rev-vdW-DF2 gives the in-layer W interstitial defect in free-standing ML 2H-MoS2 (remark: the same atoms are lower as another defect; not checked against measurements) a binding energy of the free neutral atom to the sheet (positive if bound) of 3.98 eV.